{"formula": "2H-WSe2 (P63/mmc) with Cl on 1% of the Se sites (3.2×10²⁰ cm⁻³)", "case": "bulk layered crystal, periodic array of neutral dopants, at the undoped r2SCAN+rVV10 lattice, no spin-orbit coupling", "xc": "r2SCAN on r2SCAN+rVV10 geometries", "remark": "the same calculation in HSE06 missed its lab check", "electron effective mass from the plasma frequency (undoped host, rigid bands, same n) [m_0]": 0.544, "rigid-band unscreened plasma energy of the pristine host at equal electron density [eV]": 0.904}
{"formula": "bulk AlSb (F-43m) in which 3.12% of the antimony sites are occupied by germanium (impurity density 5.4×10²⁰ cm⁻³)", "case": "without spin-orbit coupling, r2SCAN+rVV10 cell size and shape kept as before doping, periodically spaced neutral dopants", "xc": "r²SCAN", "remark": "the same calculation in HSE06 missed its lab check", "m_opt (pristine host, rigid-band model, equal hole density) [m_0]": 0.417, "unscreened plasma energy Ep for an equal density of holes in the frozen band structure of the undoped crystal [eV]": 1.33}
{"formula": "cubic SrTiO3 (Pm-3m) with F on 1.23% of the O sites (6.2×10²⁰ cm⁻³)", "case": "periodic array of neutral dopants, at the undoped r2SCAN lattice, no spin-orbit coupling", "xc": "LAK on r2SCAN geometries", "remark": "the same calculation in HSE06 missed its lab check; forms that distort the whole host were lower", "electron effective mass from the plasma frequency (undoped host, rigid bands, same n) [m_0]": 0.748, "rigid-band unscreened plasma energy of the pristine host at equal electron density [eV]": 1.07}
{"formula": "2H-MoTe2:Sb (P63/mmc, [Sb] = 2.6×10²⁰ cm⁻³, 1% of Te sites)", "case": "neutral dopants periodically arranged in the layered bulk, cell fixed to the undoped r2SCAN+rVV10 one, spin-orbit interaction omitted", "xc": "LAK on r2SCAN+rVV10 geometries", "remark": "the same calculation in HSE06 missed its lab check; the sampled k-points may miss some valleys", "optical mass m_opt with the acceptors replaced by host atoms and jellium at the same hole count [m_0]": 1.14, "ħω_p (unscreened, undoped host with jellium background, equal hole density) [eV]": 0.561}
{"formula": "heavily Tl-doped Si3Ge (P-4m2) with 3.12% substitution on the Ge sublattice (3.8×10²⁰ cm⁻³)", "case": "periodically doped ordered alloy, neutral impurities, r2SCAN cell parameters from before doping, excluding SOC", "xc": "TASK on r2SCAN geometries", "remark": "the same calculation in HSE06 missed its lab check", "m_opt (pristine host, rigid-band model, equal hole density) [m_0]": 0.295, "unscreened plasma energy Ep for an equal density of holes in the frozen band structure of the undoped crystal [eV]": 1.33}
{"formula": "heavily Si-doped InAlP2 (P-4m2) with 6.25% substitution on the In sublattice (6.8×10²⁰ cm⁻³)", "case": "periodically doped ordered alloy, neutral impurities, r2SCAN cell parameters from before doping, excluding SOC", "xc": "HSE06 on r2SCAN geometries", "remark": "this method missed its lab check", "electron effective mass from the plasma frequency (undoped host, rigid bands, same n) [m_0]": 0.430, "rigid-band unscreened plasma energy of the pristine host at equal electron density [eV]": 1.48}
{"formula": "bulk GaP (F-43m) in which 3.12% of the phosphorus sites are occupied by silicon (impurity density 7.7×10²⁰ cm⁻³)", "case": "regularly spaced neutral dopants, constrained to the pristine r2SCAN cell, no SO coupling", "xc": "TASK on r2SCAN geometries", "remark": "the same calculation in HSE06 missed its lab check", "m_opt (pristine host, rigid-band model, equal hole density) [m_0]": 0.436, "unscreened plasma energy Ep for an equal density of holes in the frozen band structure of the undoped crystal [eV]": 1.56}
{"formula": "bulk SiGe (F-43m) in which 1.56% of the silicon sites are occupied by thallium (impurity density 3.7×10²⁰ cm⁻³)", "case": "periodically doped ordered alloy, neutral impurities, r2SCAN cell parameters from before doping, excluding SOC", "xc": "TASK on r2SCAN geometries", "remark": "the same calculation in HSE06 missed its lab check", "m_opt (pristine host, rigid-band model, equal hole density) [m_0]": 0.273, "unscreened plasma energy Ep for an equal density of holes in the frozen band structure of the undoped crystal [eV]": 1.36}
{"formula": "InAlP2 (P-4m2) with C on 6.25% of the P sites (1.4×10²¹ cm⁻³)", "case": "ordered alloy, periodic array of neutral dopants, at the undoped r2SCAN lattice, no spin-orbit coupling", "xc": "TASK on r2SCAN geometries", "remark": "the same calculation in HSE06 missed its lab check", "optical mass m_opt with the acceptors replaced by host atoms and jellium at the same hole count [m_0]": 0.684, "ħω_p (unscreened, undoped host with jellium background, equal hole density) [eV]": 1.66}
{"formula": "AlAs (F-43m) with Si on 3.12% of the Al sites (6.8×10²⁰ cm⁻³)", "case": "periodic array of neutral dopants, at the undoped r2SCAN lattice, no spin-orbit coupling", "xc": "HSE06 on r2SCAN geometries", "remark": "this method missed its lab check", "electron effective mass from the plasma frequency (undoped host, rigid bands, same n) [m_0]": 0.398, "rigid-band unscreened plasma energy of the pristine host at equal electron density [eV]": 1.54}